DFT results

V_O near the a-Al2O3/a-SiO2 interface, 0.1 Å into the amorphous SiO2 from interface 2, at a site bonded to 1 Al + 1 Si; r²SCAN (remark: one site in one model; a nearby site is lower; a lower state of another sort isn't counted; includes a wider rearrangement of the stack; not converged with the cell's size; the same calculation in HSE06 missed its lab check); (+2/0) charge transition level above the VBM of amorphous Al2O3 0.92 eV